Formula & System & Theory & Remark & Ionisation energy of occupied level 21, counted from the highest, degenerate levels grouped [eV] & Ionisation energy of occupied level 22, counted from the highest, degenerate levels grouped [eV] & Ionisation energy of occupied level 23, counted from the highest, degenerate levels grouped [eV] & Ionisation energy of occupied level 24, counted from the highest, degenerate levels grouped [eV] & Ionisation energy of occupied level 25, counted from the highest, degenerate levels grouped [eV] & Ionisation energy of occupied level 26, counted from the highest, degenerate levels grouped [eV] \\
\hline
gaseous Hguan & name: N,N'-diisopropyl-N'',N''-dimethylguanidine & G0W0@ωB97X-D3(BJ)//ωB97X-D3(BJ) & not checked against measurements & 21.7 & 22.1 & 22.7 & 24.0 & 24.7 & 27.0 \\